Simulation summary

diamond-cubic Ge (Fd-3m), Hg on Ge's site, at the measured lattice, charge -1, spin 1/2, about Cs symmetry, nucleus: Ge with 3 Ge at 2.42 to 2.43 Å and 1 Hg at 2.50 Å, 4.13 Å from the atom with the most spin / HSE06 (remark: probably depends on the cell's size; sensitive to the k-mesh; rough, as it's sensitive to the k-mesh; the isotropic part lacks core polarization) / principal HFCC A(⁷³Ge), smallest in magnitude: 4.78 MHz / principal HFCC A(⁷³Ge), intermediate in magnitude: 5.51 MHz / ⁷³Ge A-tensor eigenvalue of largest magnitude: 5.78 MHz
cubic Y2O3, interstitial O complexed with a Ge-for-Y substitution, charge +2, spin 1/2, on the Y site with 6 O at a mean 2.28 Å, about C1 symmetry, nucleus: Ge with 5 O at 1.80 to 1.97 Å, part of the defect, 3.09 Å from the atom with the most spin / HSE06 (remark: the isotropic part lacks core polarization) / principal HFCC A(⁷³Ge), smallest in magnitude: 1.05 MHz / principal HFCC A(⁷³Ge), intermediate in magnitude: 1.19 MHz / ⁷³Ge A-tensor eigenvalue of largest magnitude: 1.27 MHz
quartz-type GeO2, Y-for-Ge substitution complexed with a Si-for-Ge substitution, charge 0, spin 1/2, about C1 symmetry, nucleus: Ge with 4 O at 1.70 to 1.77 Å, 4.04 Å from the atom with the most spin / HSE06 (remark: a lower, rearranged state exists; the isotropic part lacks core polarization) / principal HFCC A(⁷³Ge), smallest in magnitude: 1.07 MHz / principal HFCC A(⁷³Ge), intermediate in magnitude: 1.26 MHz / ⁷³Ge A-tensor eigenvalue of largest magnitude: 1.33 MHz
zinc-blende SiGe (F-43m), Ag on Si's site, an ordered alloy, charge -2, spin 1/2, about C1 symmetry, nucleus: Ge with 3 Si at 2.36 to 2.40 Å and 1 Ag at 2.46 Å, 3.93 Å from the atom with the most spin / HSE06 (remark: the isotropic part lacks core polarization) / principal HFCC A(⁷³Ge), smallest in magnitude: -28.3 MHz / principal HFCC A(⁷³Ge), intermediate in magnitude: -28.8 MHz / ⁷³Ge A-tensor eigenvalue of largest magnitude: -42.9 MHz